Compound, Space group, Case, Theory, Lowest zone-center optical phonon frequency (negative if imaginary) [cm^-1]
CoRh3O8, R-3m, -, r2SCAN+rVV10, -114.5
Cu1 Hf1 Ir1, Cmcm, +0.8% biaxial strain in the (010) plane, PET-OMat-S (machine-learned potential), 81.24